HISS predicts that substitutional tungsten (W_Ga) with additional fluorine near the a-Al2O3/a-InGaZnO4 heterointerface (d_int = 6.7 Å (in a-InGaZnO4, from interface #1)) (remark: one site in one model; includes a wider rearrangement of the stack; not checked against measurements) has a passivation reaction energy (negative if exothermic) exchanging atoms with F2 molecules (Fermi level at mid-gap of amorphous InGaZnO4) of -1.87 eV and a passivation reaction energy (negative if exothermic) from HF, releasing 1/2 H2 (Fermi level at mid-gap of amorphous InGaZnO4) of 1.17 eV. HSE06 gives a regular Si-Si bond with added 2 F near the interface of nitrided SiO2 on Si(001) (depth in Si = 1.2 Å, relative to interface 1) (remark: one site in one model; not checked against measurements) a passivation reaction energy (negative if exothermic) exchanging atoms with F2 molecules (Fermi level at mid-gap of Si) of -7.61 eV and a passivation reaction energy (negative if exothermic) from 2 HF, releasing H2 (Fermi level at mid-gap of Si) of -1.80 eV. HSE06 predicts that N substituting for O together with added F near the amorphous SiO2/amorphous InGaZnO4 interface (structural model 2) (d_int = 3.5 Å (in a-InGaZnO4, from interface #1)) (remark: one site in one model; includes a wider rearrangement of the stack; an unsure charge correction; not checked against measurements) has a passivation reaction energy (negative if exothermic) exchanging atoms with F2 molecules (Fermi level at mid-gap of amorphous InGaZnO4) of -5.88 eV and a passivation reaction energy (negative if exothermic) from HF, releasing 1/2 H2 (Fermi level at mid-gap of amorphous InGaZnO4) of -2.98 eV.